1. Y2FeAl3 in R-3m: r²SCAN magnetic moment 0.44 Bohr magnetons per atom